{"compound": "aminated monoclinic HfO₂(001) slab with 3.8 NH₂ and 3.8 OH per nm², both in bridge sites", "system": "surface O atom (bonded to 2 Hf, and to C of the adsorbate; accepting an H bond from O; 0.3 Å below the adsorbate-free surface's top heavy atom) beside intact adsorbed CO2, adsorbed at a surface density of 0.95 × 10¹⁴ per cm²", "method": "PBEsol ΔSCF on r2SCAN+rVV10 geometries", "remark": "its lab check passed, but had no case like this; the surface is metastable, as it has a lower form; at best metastable, as a reacted form is lower", "O 1s binding energy (referenced to the vacuum level of the adsorbate-free surface, calibrated to one measured line) [eV]": 536.22, "O 1s relative binding energy (substrate line set to zero) [eV]": 1.41}
{"compound": "amorphous SiO₂ with a surface OH density of 4.1 nm⁻²", "system": "O atom (in C12H28HfO4; bonded to C and Hf, and to Si of the surface) of reacted Hf(OiPr)4 (split into C9H21HfO3 (on O) and C3H7O (on Si)), adsorbed at a surface density of 0.34 × 10¹⁴ per cm²", "method": "r2SCAN ΔSCF on r2SCAN+rVV10 geometries", "remark": "its lab check passed, but had no case like this; one small patch, and a learned potential made the glass; the surface is metastable, as it has a lower form; other products may be lower", "O 1s binding energy (referenced to the vacuum level of the adsorbate-free surface, calibrated to one measured line) [eV]": 538.06, "O 1s relative binding energy (substrate line set to zero) [eV]": -0.14, "O 1s BE shift from the substrate line (initial-state part only) [eV]": 0.17, "final-state (screening) contribution to the O 1s binding energy shift from the substrate line [eV]": -0.31}